DFT results

crystal; system; method; remark; calculated dopant-induced band-gap change ΔEg between host-derived band edges [eV]
AlN (P63mc) with Sc on 2.78% of the Al sites (1.3×10²¹ cm⁻³); periodic array of neutral dopants, at the undoped r2SCAN lattice, no spin-orbit coupling; DFT-r2SCAN; the same calculation in HSE06 missed its lab check; 0.056
Zn-doped InAlP₂ (P-4m2, 6.25% of Al sites substituted, 6.8×10²⁰ cm⁻³); atomically ordered alloy, neutral dopants on a regular lattice, r2SCAN cell of the dopant-free crystal, SOC off; TASK on r2SCAN geometries; "the same calculation in HSE06 missed its lab check; the band edge that is followed isn't the host's outermost in this method"; -0.020
α-Ga₂O₃:F (R-3c) with F_O on 2.08% of O sites, 1.3×10²¹ cm⁻³; neutral dopants in a periodic supercell, undoped r2SCAN lattice parameters, without SOC; LAK on r2SCAN geometries; the same calculation in HSE06 missed its lab check; -0.066
GaAs (F-43m) with Tl on 1.56% of the Ga sites (3.4×10²⁰ cm⁻³); periodic array of neutral dopants, at the undoped r2SCAN lattice, no spin-orbit coupling; TASK on r2SCAN geometries; the same calculation in HSE06 missed its lab check; -0.032
AlAs (F-43m) with a substitutional silicon concentration of 1.4×10²¹ cm⁻³ (6.25% of the arsenic sublattice); neutral dopants in a periodic supercell, undoped r2SCAN lattice parameters, without SOC; DFT-r2SCAN; the same calculation in HSE06 missed its lab check; -0.178
CdS:Ga (wurtzite, P6₃mc) with Ga replacing 1.39% of the Cd atoms (2.8×10²⁰ cm⁻³); ordered neutral dopants, r2SCAN+rVV10 lattice parameters of the pristine host, spin-orbit coupling neglected; LAK on r2SCAN geometries; the same calculation in HSE06 missed its lab check; -0.030
2H-WSe₂ (P63/mmc) substitutionally doped with sulfur to 3.2×10²⁰ cm⁻³ (1% of the selenium sites); non-SOC calculation, bulk layered phase, ordered array of charge-neutral dopants, undoped lattice constants from r2SCAN+rVV10; r2SCAN on r2SCAN+rVV10 geometries; the same calculation in HSE06 missed its lab check; 0.001
BP (F-43m) with C on 3.12% of the B sites (1.3×10²¹ cm⁻³); periodic array of neutral dopants, at the undoped r2SCAN lattice, no spin-orbit coupling; DFT-r2SCAN; the same calculation in HSE06 missed its lab check; -0.045
2H-WS₂ (P63/mmc) substitutionally doped with titanium to 7.7×10²⁰ cm⁻³ (4.17% of the tungsten sites); non-SOC calculation, bulk layered phase, ordered array of charge-neutral dopants, undoped lattice constants from r2SCAN+rVV10; LAK on r2SCAN+rVV10 geometries; "not checked against measurements; its carriers just fill a band of the ordered array, and might be free in a random alloy"; -0.110
BP (F-43m) with a substitutional germanium concentration of 2.7×10²¹ cm⁻³ (6.25% of the phosphorus sublattice); neutral dopants in a periodic supercell, undoped r2SCAN lattice parameters, without SOC; LAK on r2SCAN geometries; the same calculation in HSE06 missed its lab check; -0.180
Ge-doped InAlP₂ (P-4m2, 6.25% of In sites substituted, 6.8×10²⁰ cm⁻³); atomically ordered alloy, neutral dopants on a regular lattice, r2SCAN cell of the dopant-free crystal, SOC off; LAK on r2SCAN geometries; "not checked against measurements; other states lie between the host-like edges"; -0.026
Ti-doped Si (Fd-3m, 7.7×10²⁰ cm⁻³, 1.56 at.% substitutional Ti); neutral dopants in a periodic supercell, undoped r2SCAN lattice parameters, without SOC; DFT-r2SCAN; the same calculation in HSE06 missed its lab check; -0.017